Computed values

A Cu-for-Mn substitution (9-fold site) in triclinic Ca2Mn2O2SSe (P1) (1/8 substitution) was studied in DFT-HSE06, where its unit-cell parameter a equals 5.879 Å, its lattice constant b equals 7.001 Å, its cell length c equals 7.674 Å, its average bond length at the dopant site (2 nearest neighbors) equals 1.878 Å and its volume change per atom equals -0.720 %. tetragonal MnAl (manganese aluminum) (P4/mmm) was studied in DFT-PBEsol, where its unit-cell parameter a equals 2.729 Å, its cell length c equals 3.423 Å, its crystallographic density D_x equals 5.336 g/cm³, its average nearest-neighbor distance ⟨d_NN⟩ equals 2.579 Å and its minimum nearest-neighbour distance equals 2.579 Å. Measurements on it find a = 2.77, c = 3.54 Å (τ, tetragonally distorted CsCl type). Measurements on MnAl (τ (L1_0), P4/mmm) find a density of 5.2 g/cm³. Within DFT-r2SCAN, Pb2AsI (R3m) is found to have a unit-cell parameter a of 4.376 Å and a cell length c of 24.54 Å. Within DFT-r2SCAN, a Sc-for-Ta substitution (site 2 of 2) in tetragonal ordered Ta0.8Nb0.2Ir (P4/mmm) (1/16 substitution) is found to have a unit-cell parameter a of 2.880 Å, a cell length c of 19.15 Å, an average bond length at the dopant site (12 nearest neighbors) of 2.821 Å and a volume change per atom of 0.251 %. Within DFT-r2SCAN, tetragonal Ni2CuIn (I-4m2) is found to have a unit-cell parameter a of 3.760 Å, a cell length c of 7.323 Å, a crystallographic density D_x of 9.486 g/cm³, an average nearest-neighbor distance ⟨d_NN⟩ of 2.624 Å and a minimum nearest-neighbour distance of 2.624 Å. A Sb-for-Cd substitution in tetragonal AgCuCdSiS4 (I-4) (1/4 substitution) was studied in DFT-r2SCAN, where its unit-cell parameter a equals 5.691 Å, its cell length c equals 10.30 Å, its average bond length at the dopant site (4 nearest neighbors) equals 2.698 Å and its volume change per atom equals 1.443 %. A Bi-for-Si substitution (site 2 of 3) in trigonal VSiC2 (P3m1) (1/12 substitution) was studied in DFT-r2SCAN, where its unit-cell parameter a equals 3.140 Å, its cell length c equals 15.71 Å, its average bond length at the dopant site (4 nearest neighbors) equals 2.311 Å and its volume change per atom equals 2.561 %. A thin (101)-oriented layer of Nb5Ga3 (roughly 11 angstroms thick) was studied in DFT-PBEsol, where its unit-cell parameter a equals 10.24 Å, its lattice constant b equals 11.40 Å, its average nearest-neighbor distance ⟨d_NN⟩ equals 2.642 Å and its thickness between the outermost atoms equals 9.729 Å. tetragonal MgHfSb (P4/nmm) was studied in DFT-r2SCAN, where its unit-cell parameter a equals 4.293 Å, its cell length c equals 7.394 Å, its crystallographic density D_x equals 7.909 g/cm³, its average nearest-neighbor distance ⟨d_NN⟩ equals 2.936 Å and its minimum nearest-neighbour distance equals 2.891 Å. A Hf-for-Sc substitution in orthorhombic Sc2InF7 (Cmmm) (1/8 substitution) was studied in DFT-r2SCAN, where its unit-cell parameter a equals 6.572 Å, its lattice constant b equals 10.82 Å, its cell length c equals 4.084 Å, its average bond length at the dopant site (7 nearest neighbors) equals 2.060 Å and its volume change per atom equals 1.574 %. Within DFT-r2SCAN, a Sn-for-Ge substitution in hexagonal HfPdGe (P63mc) (1/12 substitution) is found to have a unit-cell parameter a of 4.287 Å, a cell length c of 6.653 Å, an average bond length at the dopant site (10 nearest neighbors) of 2.884 Å and a volume change per atom of 1.204 %. A Li-for-Ga substitution in tetragonal Ga2S2Te (I41md) (1/12 substitution) was studied in DFT-r2SCAN, where its unit-cell parameter a equals 7.230 Å, its cell length c equals 10.23 Å, its average bond length at the dopant site (4 nearest neighbors) equals 2.493 Å and its volume change per atom equals 2.614 %.